Calculated properties

Crystal & Space group & System & Theory & Remark & Result \\
\hline
V$_8$Ru & I4/mmm & - & PBEsol & - & elastic stiffness coefficient c$_{33}$ 334.0 GPa; elastic stiffness coefficient c$_{44}$ 44.99 GPa; Voigt-Reuss-Hill Poisson ratio ν$_{VRH}$ 0.385; polycrystalline longitudinal sound velocity 6.311 km s⁻¹; aggregate shear-wave velocity V$_S$ 2.732 km s⁻¹; Debye temperature Θ$_D$ from the average sound velocity 391.7 K \\
Tl5InS4 & C2/m & sheet, 2 layers & HLE17 & - & ionization potential 5.42 eV \\
Nb$_3$Hg$_2$ & I4/mmm & - & PBEsol & - & mean atomic volume 18.6 Å³/atom \\
PdNiCu$_2$ (10$\bar{1}$0) & R$\bar{3}$m & d$_{slab}$ = 6.0 Å & WC & - & magnetization M 0.12 μB/atom \\
Ag$_2$PbBr$_4$ (110) & C2/m & d$_{slab}$ = 12.7 Å & HSE06 & - & calculated band gap E$_g$ 3.61 eV \\
CaYIr$_4$ & F$\bar{4}$3m & $\mathrm{Lu_{Y}}$ center, sublattice concentration 1/4 & vdW-DF-cx & doubtful: it includes the strain energy of another functional's geometry & ΔE$_{sub}$ 0.08 eV \\
TiNb2Ga4 & I4/mmm & (101) surface, 12.6 Å film & MACE-MPA-0 (machine-learned potential) & - & E$_{surf}$ 1.23 J m-2 \\
Rh3Cu & P-6m2 & - & HSE06 & doubtful: it includes the strain energy of another functional's geometry & E$_f$ 0.09 eV atom⁻¹ \\
3R-LaCuO$_2$ & - & $\mathrm{Li_{Cu}}$ center, sublattice concentration 1/8 & r2SCAN & - & ΔE$_{sub}$ -1.79 eV \\
Cu$_4$SnSb & F$\bar{4}$3m & $\mathrm{Mg_{Sn}}$ center, sublattice concentration 1/4 & BEEF-vdW & - & electronic DOS in a window of about ±0.4 eV centered on the Fermi energy 0.326 states/eV per atom \\
Hf$_5$Ta$_2$C$_7$ & C2/m & - & GAM & - & electronic DOS in a window of about ±0.4 eV centered on the Fermi energy 0.229 states/eV per atom \\
Rb2HOCl & P21/m & - & HSE06 & - & E$_f$ -1.62 eV atom⁻¹ \\
CaNiGa$_4$ (001) & Pmma & d$_{slab}$ = 20.5 Å & r2SCAN & - & mean nearest-neighbour (NN) spacing 2.540 angstrom; distance between the top and bottom atomic planes of the slab 19.10 angstrom; min. internuclear distance 2.279 angstrom \\
Co$_2$Pt$_5$Ni$_5$ & C2/m & $\mathrm{Ag_{Pt}}$ center (next to 8 Ni and 4 Pt), sublattice concentration 1/15 & r2SCAN & - & ΔE$_{sub}$ 0.85 eV \\
BaScAgS2Se & Cmcm & (110) surface, 7.7 Å film & r2SCAN & - & E$_{surf}$ 0.45 J m-2 \\
Rh$_2$CoAl$_4$ & P4/mmm & $\mathrm{Ir_{Rh}}$ center (site 1 of 2), sublattice concentration 1/8 & LDA & - & electronic DOS in a window of about ±0.4 eV centered on the Fermi energy 0.444 states/eV per atom \\